[r2SCAN+rVV10] rhombohedral carbon (R3̄m), relaxed from R3̄m polymorph 1 (remark: doubtful: it includes the strain energy of another functional's geometry): relative total energy (P63/mmc phase taken as zero) = 5.81 meV atom⁻¹
[LDA] BN (Fm-3m) (remark: doubtful: it includes the strain energy of another functional's geometry): relative total energy (P63/mmc phase taken as zero) = 1655 meV atom⁻¹